Simulation summary

* F-terminated α-Al2O3(0001) (15.3 F/nm²), reaction Al(CH3CN)* + CH3CN(g) → Al(CH3CN)2* at a top Al atom (originally bonded to 3 O and 3 F), A = 1.37 nm² per surface cell: ωB97M-V//r2SCAN+rVV10 (remark: not checked against measurements; a state may be metastable) reaction energy of the ligand's uptake -1.24 eV
* non-crystalline ZrF4, reaction Zr* + F* + HCl(g) → ZrCl* + HF(g) at a top Zr atom (originally bonded to 6 F), A = 1.39 nm² per surface cell: ωB97M-V//r2SCAN+rVV10 (remark: not checked against measurements; one site of one small amorphous model) reaction energy of the ligand's uptake 0.28 eV
* bare a-HfO2, reaction Hf* + HCOOH(g) → Hf(HCOO)* + H* (on O) at a top Hf atom (originally bonded to 5 O), A = 1.19 nm² per surface cell: r2SCAN+rVV10 (remark: not checked against measurements; one patch of a glass that a learned potential made) reaction energy of the ligand's uptake -2.89 eV
* α-AlF3(01-12) at its fivefold site, reaction Al* + en(g) → Al(en)* (en = ethylenediamine) at a top Al atom (originally bonded to 5 F), 1.92 nm² cell: HSE06-D3(BJ)//r2SCAN+rVV10 (remark: not checked against measurements) reaction energy of the ligand's uptake -3.19 eV
* (100) crystal plane of beta-phase ZrF4, as a surface, reaction Zr(C2H5)* + F* + Zn(C2H5)2(g) → Zr(C2H5)2* + ZnF(C2H5)(g) at a top Zr atom (originally bonded to 6 F), A = 1.54 nm² per surface cell: HSE06-D3(BJ)//r2SCAN+rVV10 (remark: not checked against measurements) reaction energy of the ligand's uptake 1.46 eV
* fluorine-passivated β-Ga2O3(010) with 11.6 fluorine atoms per nm², reaction GaI2* + F* + HI(g) → GaI3* + HF(g) at a top Ga atom (originally bonded to 3 F and 2 O), A = 1.37 nm² per surface cell: r2SCAN+rVV10 (remark: not checked against measurements; a state may be metastable; the surface is metastable, as it has a lower form) reaction energy of the ligand's uptake -0.05 eV
* fluorinated bixbyite In2O3(111), with 3.4 F per nm², reaction In(C2H5)2* + F* + Zn(C2H5)2(g) → In(C2H5)3* + ZnF(C2H5)(g) at a top In atom (originally bonded to 3 O and 3 F), 1.78 nm² cell: HSE06-D3(BJ)//r2SCAN+rVV10 (remark: not checked against measurements; a state may be metastable) reaction energy of the ligand's uptake 1.13 eV
* CoCl2 (10-14), reaction Co* + en(g) → Co(en)* (en = ethylenediamine) at a top Co atom (originally bonded to 5 Cl), A = 1.49 nm² per surface cell: rev-vdW-DF2//r2SCAN+rVV10 (remark: not checked against measurements) reaction energy of the ligand's uptake -1.75 eV
* unmodified (10-10) surface of B4-type (wurtzite) ZnO, reaction ZnCl2* + THF(g) → ZnCl2(THF)* at a top Zn atom (originally bonded to 3 O), A = 1.34 nm² per surface cell: ωB97M-V//r2SCAN+rVV10 (remark: not checked against measurements; a state may be metastable) reaction energy of the ligand's uptake -1.02 eV
* LaF3 (0001), reaction La(CH3COO)* + F* + CH3COOH(g) → La(CH3COO)2* + HF(g) at a top La atom (originally bonded to 9 F), A = 1.33 nm² per surface cell: RPBE//r2SCAN+rVV10 (remark: not checked against measurements) reaction energy of the ligand's uptake 0.52 eV
* bare rutile SnO2(110), reaction Sn(CF3COO)* + CF3COOH(g) → Sn(CF3COO)2* + H* (on O) at a top Sn atom (originally bonded to 5 O), 1.29 nm² cell: HSE06-D3(BJ)//r2SCAN+rVV10 (remark: not checked against measurements; a state may be metastable; sensitive to the slab's thickness) reaction energy of the ligand's uptake -0.61 eV